Compound, Space group, System, Theory, Result
ZnNi₄O₈, R3̄m, -, HSE06, calculated minimum vertical gap between the valence and conduction bands 1.57 eV; crystallographic density Dx 5.19 g/cm³; energy above the lowest-energy combination of other phases 190 meV per atom
Nb₃Pd₂Pt₆Au, C2/m, -, r²SCAN, shear elastic modulus 86 GPa; Young's modulus (Y) 230 GPa
LaYSe3, Pnma, (011) surface, r2SCAN+rVV10, E_surf 0.73 J/m^2
Sc₂Tc, I4/mmm, -, r²SCAN, E_f -0.20 eV per atom
HfCoCuSn, F4̄3m, -, r²SCAN, crystallographic density Dx 11.31 g/cm³; cohesive energy (E_coh) 4.77 eV per atom
LuB2C2, P4/mbm, (111) surface, r²SCAN, work function Φ 3.75 eV
Y₂MnIr₅B₂, P4/mbm, (311) surface plane, r²SCAN, E_surf 1.99 J/m^2
Mg₂Pt₅, Ibam, -, r²SCAN, net magnetic moment μ 0.00 μB per atom